{"formula": "amorphous In-Ga-Zn-O (In:Ga:Zn = 1:4:1)", "case": "Ga atom (bonded to 5 O at 1.88 to 1.99 Å), pristine, quenched model 8", "xc": "r2SCAN with semicore states", "remark": "such values missed their lab check; a learned potential made the glass", "nuclear quadrupole coupling constant C_Q of ⁷¹Ga [MHz]": 14.6}
{"formula": "amorphous indium-gallium oxide (1:1 In:Ga)", "case": "Ga atom (bonded to 4 O at 1.81 to 1.89 Å), pristine, quenched model 7", "xc": "LAK on r2SCAN geometries", "remark": "such values missed their lab check; a learned potential made the glass", "nuclear quadrupole coupling constant C_Q of ⁷¹Ga [MHz]": 17.8}